Calculated properties

With r²SCAN, we obtain for CsVF6 (space group R-3m) a distance to the next valence band of 0.00 eV.
With r²SCAN+rVV10, we obtain for RbMnTe2 (space group I-4m2) a site moments (Mn) of 4.13 μB and a site moments (Te) of -0.14 μB.
Calculations on RhMnAs2 (space group P-3m1, no. 164) with HSE yield a calculated band gap of 0.00 eV.
With r²SCAN, we obtain for MgBiLiO4 (space group Imma, no. 74) a mean Bader basin volume (Li) of 3.5 Å³, a mean Bader basin volume (Bi) of 12.7 Å³, a mean Bader basin volume (Mg) of 4.7 Å³ and a mean Bader basin volume (O) of 16.2 Å³.
Calculations on FeLu2C4 (space group Ibam, no. 72) with r²SCAN yield a bulk modulus of 164 GPa.
Calculations on Au9Pt3La (space group C2/m, no. 12) with r²SCAN yield a colour CIELAB (L*) of 79, a colour CIELAB (a*) of 1, a colour CIELAB (b*) of 2 and a colour CIELAB (C*) of 2.
With r²SCAN+rVV10, we obtain for SnRhSr (space group P4/nmm, no. 129) an electrons per atom (filled shells, Rh 4d) of 8.5, a band centre from the Fermi level (filled shells, Rh 4d) of -2.57 eV, an electrons per atom (filled shells, Sn 5s) of 1.5, a band centre from the Fermi level (filled shells, Sn 5s) of -7.84 eV, an electrons per atom (filled shells, Sn 5p) of 3.2 and a band centre from the Fermi level (filled shells, Sn 5p) of -2.71 eV.
With r²SCAN, we obtain for Ga8Rh3Yb3 (space group Immm, no. 71) an absorption of a small sphere in water (400 to 700 nm) of 17 μm²/μm³ and an absorption of a small sphere in water (700 to 1350 nm) of 5.5 μm²/μm³.
With r²SCAN, we obtain for Cd4Te4O14 (space group P-1, no. 2) a mean Bader charge (Cd) of 1.40 e, a mean Bader charge (Te) of 2.91 e and a mean Bader charge (O) of -1.23 e.
Calculations on Ca2VN3 (space group Cmce) with r²SCAN yield a hole mass (along a) of 0.32 m_e, a hole mass (along c) of 0.96 m_e and a hole mass (along b) of 27 m_e.
Calculations on AlRuTh (space group Pnma, no. 62) with r²SCAN yield a states at the Fermi level per eV per atom of its element (Th 6d) of 0.47, a states at the Fermi level per eV per atom of its element (Th 5f) of 0.15, a states at the Fermi level per eV per atom of its element (Ru 4d) of 0.37 and a states at the Fermi level per eV per atom of its element (Al 3p) of 0.27.
With r²SCAN, we obtain for AgPd4Ba2Ge3 (space group P-4m2, no. 115) a formation energy of -0.60 eV/atom.
Calculations on Ba2MgB6O12 (space group R-3) with r²SCAN yield a hole mass (in the ab plane) of 2.2 m_e.
With r²SCAN, we obtain for Rh3Ca2 (space group Cmce, no. 64) a field gradient Vzz (Ca) of -1.61 ×10²¹ V/m², a field gradient's asymmetry (Ca) of 0.62, a quadrupole coupling size (Ca) of 1.58 MHz and a highest NQR line (Ca) of 0.326 MHz.
Calculations on Cu4ScSi2 (space group P42/mnm, no. 136) with r²SCAN yield a volume of 13.5 Å³/atom.
With r²SCAN+SOC, we obtain for Ta2La2SrN6 (space group I4/mmm, no. 139) a r2SCAN gap with the coupling of 0.36 eV.